Computed values

| compound | symmetry | system | theory | remark | result |
|---|---|---|---|---|---|
| Pt2Se3Te3Ti | No. 156 | - | HSE06+D3(BJ) | - | calculated bandgap energy 0.00 eV |
| HfN3Sc2 | No. 71 | - | MACE-MPA-0 (machine-learned potential) | - | bulk modulus B 228 GPa |
| CSiSn | No. 8 | - | DFT (r2SCAN) | - | lowest zone-center optical phonon frequency (negative if imaginary) 80.95 1/cm |
| CuTa2Zr2 | No. 139 | - | PET-OMAD-S (machine-learned potential) | - | G_VRH 40.11 GPa; modulus of elasticity (Hill average) 109.0 GPa; elastic stiffness coefficient c11 173.2 GPa; elastic stiffness coefficient c12 113.3 GPa; elastic stiffness coefficient c13 110.0 GPa; elastic stiffness coefficient c33 148.5 GPa |
| NaCl-type gallium monotelluride | - | +4.5% shear deformation between [001] and [110] | HISS | - | N(E) within ~0.2 eV of E_F 0.372 states/eV per atom; ⟨v_F⟩ 11.83 10⁵ m/s; elastic strain energy -0.426 meV per atom; τ_shear 0.245 GPa |
| Mg2SeTe3Zn2 | No. 160 | uniaxial strain ε = +1% along [11-20] | hybrid DFT (HSE06) | - | calculated bandgap energy 2.36 eV |
| BeCd3HgTe5 | P1 | - | hybrid DFT (HSE06) | - | reciprocal of the direction-averaged inverse hole effective mass 0.225 m_0; mixing enthalpy with respect to I-4 BeCd4Te5 and I-4 BeHg4Te5 1.140 meV per atom |
| MgGa2O4 | Cmcm | - | DFT (r2SCAN) | doubtful | reciprocal of the direction-averaged inverse hole effective mass 1.550 m_0 |
| SSe3Te3Y4 | No. 5 | - | TM | doubtful | reciprocal of the direction-averaged inverse hole effective mass 0.653 m_0 |
| Se2Te2VW | No. 156 | - | DFT (r2SCAN) | - | total magnetic moment per atom 0.17 μB per atom |
| LaPd4Rh2 | No. 139 | - | DFT (PBEsol) | - | N(E) within ~0.2 eV of E_F 0.977 states/eV per atom; G_VRH 54.07 GPa; modulus of elasticity (Hill average) 147.0 GPa; elastic stiffness coefficient c11 225.8 GPa; elastic stiffness coefficient c12 169.9 GPa; elastic stiffness coefficient c13 120.8 GPa |
| AlGa2In2N5 | No. 160 | - | r²SCAN+D3(BJ)+SOC | - | calculated bandgap energy 0.89 eV |